compound; theory; remark; result
P63/mmc TiSe(10-10) on Fm-3m ZrN(100); r2SCAN+rVV10; -; "work of separation 0.994 J/m²; shortest distance across 2.75 Å; contact potential 1.81 eV"
ruthenium diarsenide (010) with a diniobium carbide (011) overlayer; r2SCAN+rVV10; this method failed a lab check: work of separation; work of separation 2.83 J/m²
gallium arsenide (110) with an indium(III) selenide (10-10) overlayer; r2SCAN+rVV10; -; "work of separation 0.658 J/m²; shortest distance across 2.42 Å; interface dipole 0.141 eV"
P63/mcm Zr5Al3C(10-10) on Pm-3m ThTe(100); r2SCAN+rVV10; -; "work of separation 2.82 J/m²; shortest distance across 3.03 Å; contact potential 0.619 eV"
aluminum arsenide (110) with a scandium nitride (100) overlayer; r2SCAN+rVV10; -; "work of separation 0.718 J/m²; shortest distance across 1.96 Å; interface dipole -1.87 eV"
Pm-3m YPt3(100) on Fm-3m ScS(100); r2SCAN+rVV10; -; "work of separation 2.79 J/m²; shortest distance across 2.46 Å; contact potential 2.66 eV"
orthorhombic barium titanate (100) with a tetracalcium trialuminate (100) overlayer; r2SCAN+rVV10; -; "work of separation 1.58 J/m²; shortest distance across 1.82 Å; interface dipole -1.38 eV"
Fd-3m Si(100) on Cmc21 Bi2GeO5(100); r2SCAN+rVV10; -; "work of separation 2.68 J/m²; shortest distance across 1.65 Å; interface dipole -0.674 eV"
copper(100) with a Ta5N6(10-10) overlayer, fit 2; r2SCAN+rVV10; -; "work of separation 3.72 J/m²; shortest distance across 2.10 Å; contact potential -0.681 eV"
trigonal silica(01-11) with an aluminum(111) overlayer; r2SCAN+rVV10; this method failed a lab check: work of separation; work of separation 1.04 J/m²
I4/mmm Sr4P2O(110) on P-3m1 Nd2O3(0001); r2SCAN+rVV10; -; "work of separation 0.575 J/m²; shortest distance across 2.55 Å; interface dipole -1.23 eV"
nickel arsenide (10-10) with a niobium triselenide (10-1) overlayer; r2SCAN+rVV10; -; "work of separation 0.419 J/m²; shortest distance across 2.55 Å; contact potential -0.341 eV"
calcium orthogermanate (010) with a TiIr3(110) overlayer; r2SCAN+rVV10; this method failed a lab check: work of separation; work of separation 1.63 J/m²
F-43m GaSb(110) on Immm LiC(011); r2SCAN+rVV10; -; "work of separation 0.331 J/m²; shortest distance across 2.03 Å; interface dipole 1.48 eV"
magnesium pyrovanadate (001) with a magnesium cyanamide (11-20) overlayer; r2SCAN+rVV10; -; "work of separation 0.936 J/m²; shortest distance across 2.03 Å; interface dipole 0.545 eV"
silicon(100) with an argon(100) overlayer; r2SCAN+rVV10; -; "work of separation 0.116 J/m²; shortest distance across 3.51 Å; interface dipole -0.197 eV"